First-principles data

When LiCuMg6O8 in Fm-3m is calculated with r²SCAN+U, the formation energy is -2.6 eV per atom.
Measurements on SiO2 (α) find a formation enthalpy of -910.7 kJ/mol (single crystal, 298.15 K, calorimetry). When SiO2 in Ia-3d, cubic is calculated with hybrid DFT (HSE06), the formation energy is -2.9 eV per atom.
When Bi2SO5 in P-1, triclinic is calculated with r²SCAN+rVV10, the formation energy is -1.5 eV per atom.
When YNiO3 in Pnma is calculated with DFT (r2SCAN), the formation energy is -2.5 eV per atom.
We ran r²SCAN+U on NiInO3 in R3, rhombohedral and found that its formation energy is -1.3 eV per atom.
In the lab, TaFe2 (P63/mmc) shows a formation enthalpy of -57.8 kJ/mol. When C14 TaFe2 is calculated with DFT-PBEsol, the formation energy is -0.3 eV per atom.
When Cr2Mn3H5 in C2/m, monoclinic is calculated with DFT (r2SCAN), the formation energy is 0.0 eV per atom.
When Cu2TaAl in Cm (no spin) is calculated with DFT (r2SCAN), the formation energy is -0.2 eV per atom.
We ran DFT (r2SCAN) on Cr6Ga2GeCN2 in Cmcm, orthorhombic and found that its formation energy is -0.3 eV per atom.
We ran DFT (r2SCAN) on Li2AgSnGe in Imma, orthorhombic (spin polarization neglected) and found that its formation energy is -0.3 eV per atom.
We ran DFT (r2SCAN) on Ti6Mn6Fe3Ga2Si in P-3m1, trigonal and found that its formation energy is -0.3 eV per atom.
We ran DFT (r2SCAN) on Ga2C in R-3m, rhombohedral and found that its formation energy is 0.5 eV per atom.
When Pt3Se2 in P-1, triclinic is calculated with r²SCAN+rVV10, the formation energy is -0.3 eV per atom.
Experimentally, LaAlO3 (perovskite, R-3c) has a formation enthalpy of -3.7345 eV/atom (298 K). When cubic LaAlO3 is calculated with DFT (r2SCAN), the formation energy is -3.6 eV per atom.
We ran DFT (r2SCAN) on Ni2GaAl3O8 in P4122 and found that its formation energy is -2.5 eV per atom.
When SrSi6 in Cmcm, orthorhombic is calculated with DFT (r2SCAN), the formation energy is -0.1 eV per atom.